W/Cu(100) (single W adatom, 0.25 ML N)
functional: r2SCAN+rVV10
remark: the added element's arrangement is assumed
nearest-neighbor N distance at the saddle point of the minimum-barrier hop: 1.74 Å
height above the topmost atom of the clean surface at the saddle point of the lowest-barrier hop: 1.33 Å
Bader partial charge at the lowest-barrier hop's transition state: 0.91 e
absolute value of the Hirshfeld-projected spin moment on the adatom, easiest-hop TS: 1.80 μB

individual S atom on an uncovered AlN(10-10) substrate
functional: r2SCAN+rVV10
adatom–N bond length (shortest) at the most stable site: 1.83 Å
elevation above the unadsorbed surface's outermost atom at the energetically lowest site: 1.51 Å
QTAIM (Bader) charge at the minimum-energy site: -0.48 e
adatom spin moment magnitude (Hirshfeld) at the preferred adsorption site: 0.00 μB